Calculations on Cl4CsKPd (#47) (under biaxial strain of +3% in the (001) plane) with PBEsol (remark: without LO-TO splitting) yield a top optical phonon of 330 cm-1.
Calculations on CdMg4S6Zn (#10) with PBEsol (remark: without LO-TO splitting) yield a top optical phonon of 372 cm-1.